Simulation summary

According to DFT (r2SCAN), BaIr₂Al₉ (space group P6/mmm) has a V/N of 19 Å^3/atom.

According to DFT (r2SCAN), Cu₂AlRhO₄ (space group P2/m) has a V/N of 11 Å^3/atom.

According to DFT (r2SCAN), Zn₇Al (space group R3̄m) has a V/N of 15 Å^3/atom.

At the r2SCAN+rVV10 level, LuRh3B2 (space group P6/mmm) shows a V/N of 13 Å^3/atom.